Formula, Symmetry, System, Theory, Result, lab value
monoclinic MoReGe3As, Cm, -, r²SCAN, calculated bandgap 0.00 eV, -
rhombohedral La7Mg2N8, R-3m, -, "r2SCAN, with independent particles", "Im(ñ) of the film at 193 nm 1.32; n (film, λ = 193 nm) 2.32", -
cristobalite-type boron arsenate, I-4, temperature: 300, r²SCAN, "κph ∥ c (300 K, BTE, r2SCAN) 37.25 W/m-K", -
orthorhombic Pb3Ce4Zr3O20, Pmm2, (010) face, r²SCAN, E_surf 0.94 J m-2, -
TeSe, P4/nmm, -, r2SCAN+rVV10, minimum plasma energy over polarizations 1.91 eV; second-highest principal plasma energy divided by the highest 1; flat-surface solar absorptance 27 %; daylight transmittance at a film thickness of 10 nm 40 %; plasmonic quality factor −ε1/ε2 at 633 nm 0.44; spectral reflectance at 633 nm 72 %, -
Pr2MgNiO6, P21/c, -, r²SCAN, crystallographic density Dx 6.80 g cm⁻³; formation energy ΔEcp relative to the most competing phases -45 meV atom⁻¹, -
tetragonal K5MnZrNbO5F6, P-42_1m, -, r2SCAN+rVV10, bulk modulus B 84 GPa, -
C40 vanadium disilicide, P6_422, spin-orbit: if heavy, anisotropic Eliashberg theory in r2SCAN, "anisotropic Eliashberg Tc with the r2SCAN functional (incl. SOC correction, if any) 0.8 K", -
orthorhombic LiCaN, Pca2_1, temperature: 300, "Boltzmann equation in PET-MAD, on a structure that the potential relaxed and DFT didn't", "mean lattice thermal conductivity κL at 300 K (BTE, machine learning potential) 2.65 W/m-K; κph at 300 K along the most thermally conductive direction, from the BTE using a machine learning potential (MLP) 3.08 W/m-K; κL along the lowest-κ direction at 300 K (MLIP, BTE) 2.17 W/m-K; anisotropy factor κ_lat(max)/κ_lat(min) at T = 300 K from the BTE with MLIP force constants 1.42; mean lattice contribution to the thermal conductivity at 300 K with all elements monoisotopic (Boltzmann equation, machine-learnt potential) 2.66 W/m-K; average phonon broadening relative to mode frequency at 300 K from the BTE with a machine-learning force field 3.27 %", -
monoclinic ordered Hf0.5Zr0.5S3, Pm, -, "HSE06 with spin-orbit coupling where it matters, at 300 K", n-type DOS effective mass md* at the HSE06 level 1.52 m_e, -
hexagonal Nb2InN, P6_3/mmc, -, r²SCAN, ΔHf -0.67 eV/atom, -
HgI2, P63/mmc, -, optB86b-vdW, ΔHf -0.11 eV/atom, "HgI2 (red α, tetragonal, P42/nmc): formation enthalpy -105.4 kJ/mol"
tetragonal Tc5Si3, P4/mmm, spin-orbit: if heavy, isotropic Eliashberg theory in r2SCAN, superconducting Tc within the isotropic approximation to Eliashberg theory 1.8 K, -
ZnGaAl2, R3m, -, r2SCAN+rVV10, magnetic moment per atom 0.00 Bohr magnetons per atom, -
rhombohedral GaAlO3, R-3, -, HSE06, magnetic moment per atom 0.00 Bohr magnetons per atom, -
monoclinic Re8RuOs, C2, -, r²SCAN, 1/α at 30.4 nm (TDDFT) 33.4 nm; 1/α at 58.4 nm (TDDFT) 3.9 nm; 30.4 nm reflectivity calculated with time-dependent DFT 0.37 %; 58.4 nm reflectivity calculated with time-dependent DFT 47.5 %, -